At the r2SCAN meta-GGA level, Zr$_2$Ru$_{12}$Si$_7$ [P-6] shows a unit-cell parameter a of 9.445 angstrom and a cell length c of 3.887 angstrom.